K₄SnPbSe₂Te₂ (Pm, #6) was studied in PBEsol+D3(BJ) (remark: doubtful: it includes the strain energy of another functional's geometry), where its energy of formation equals -0.77 eV per atom.

Within r2SCAN meta-GGA, W6IrAl (Pm-3) is found to have a volume of 15.5 Å³ per atom.

Within DFT (PBEsol), BAl₂P₂Sb (P3m1, #156) is found to have a volume of 19.8 Å³ per atom.

Within DFT-LDA, Al₄NAs₂Sb (I-4, #82) is found to have a lowest optical phonon at the zone centre (negative if imaginary) of 100.4 cm⁻¹.

Na₂Pd₃O₄ (Immm, #71) (under uniaxial strain of -1% in the [001] direction) was studied in MACE-MPA-0 (machine-learned potential), where its volume equals 12.5 Å³ per atom.

Within DFT (PBEsol), CsYSeTe (R3m) is found to have a bulk modulus of 34 GPa.

Within DFT (PBEsol), SrPbCl₄ (P4/mmm, #123) is found to have a mean electron mass of 0.42 electron masses.

CsScSTe (R3m, #160) was studied in r2SCAN meta-GGA, where its volume equals 30.7 Å³ per atom.

Within HSE06 hybrid DFT, Sr₂PdPt (R3m, #160) is found to have an elastic constant C13 of 7.59 GPa, an elastic constant C33 of 26.59 GPa, an elastic constant C44 of 4.44 GPa, a Poisson's ratio (Hill average) of 0.339, a longitudinal speed of sound in a polycrystal of 2.536 km/s and a transverse speed of sound in a polycrystal of 1.253 km/s.

Within PET-MAD-S 1.6 (machine-learned potential), chalcopyrite CuInS2 (I-42d) (-1% biaxial strain in the (100) plane) is found to have a lowest optical phonon at the zone centre (negative if imaginary) of 62.45 cm⁻¹.

Within WC, RbMgCl₃ (Pm-3m, #221) (+1% biaxial strain in (110), no Poisson relaxation) is found to have a calculated band gap of 3.96 eV.

Within DFT (PBEsol), NaLi₂VS₂Se₂ (Cmm2, #35) is found to have an energy of formation of -0.98 eV per atom.

RbIBr2 (P63/mmc) was studied in SCAN, where its volume equals 53.9 Å³ per atom.

SnGeMnTe₄ (Cm, #8) was studied in r2SCAN meta-GGA, where its energy of formation equals -0.21 eV per atom.

cassiterite (SnO₂) (under uniaxial strain of +1.2% in the [001] direction) was studied in r2SCAN meta-GGA, where its energy relative to the unstrained cell equals 1.675 meV/atom and its uniaxial stress, positive in tension equals 3.816 GPa.

Within HSE06 hybrid DFT, Fe₂CoPb (F-43m, #216) is found to have an energy of formation of 0.26 eV per atom.

L12 Pt₃Sn (Pm-3m, #221) was studied in r²SCAN+SOC, where its density of states within about 0.2 eV of the Fermi level equals 0.334 states/eV per atom and its mean Fermi velocity equals 2.593 10⁵ m/s.

Within r2SCAN meta-GGA, FrCsTiCl6 (F-43m) is found to have a density of 3.606 g/cm³, a mean distance to the nearest neighbour of 2.654 Å, a lattice constant a of 10.43 Å, a mean distance from Fr to its 12 nearest neighbours of 3.697 Å and a mean distance from Cs to its 12 nearest neighbours of 3.697 Å.

BaAgZn2Ga (Imm2) was studied in HSE06 hybrid DFT (remark: without LO-TO splitting), where its top optical phonon equals 167 cm⁻¹.

Within TASK, Al₂NP (Pmn2₁, #31) is found to have a mean electron mass of 0.39 electron masses.

Within DFT-LDA, Cu₂C (Fm-3m, #225) is found to have an elastic constant C44 of 51.97 GPa, a Poisson's ratio (Hill average) of 0.345, a longitudinal speed of sound in a polycrystal of 6.356 km/s, a transverse speed of sound in a polycrystal of 3.089 km/s and an elastic Debye temperature of 484.4 K.

CsPbSbBr₆ (P312, #149) was studied in r2SCAN meta-GGA (remark: doubtful), where its hole mass (harmonic mean over directions) equals 5.695 m_e.

open-framework Si (Si24) (under uniaxial strain of +1.6% in the [010] direction) was studied in BEEF-vdW (remark: without LO-TO splitting), where its top optical phonon equals 512 cm⁻¹. In the lab, unstrained Si (Fd-3m) shows a highest zone-centre phonon of 520 cm⁻¹ (Raman scattering).

Li₆S₂Se (I4/mmm, #139) (+0.75% equibiaxial strain in (001)) was studied in r2SCAN meta-GGA, where its volume equals 16.4 Å³ per atom.